First-principles data

Formula & Case & Functional & Remark & Reaction barrier [eV] \\
\hline
clean TiN(100) & reaction C2H5O* → C2H5* + O* at a full inhibitor layer of ethanol (bound by EtOH → C2H5O* + ½ H2; 6.7 per nm²), surface cell area 1.78 nm² & rev-vdW-DF2//r2SCAN+rVV10 & r2SCAN+rVV10 missed its lab check on layers' densities and losses & 2.00 \\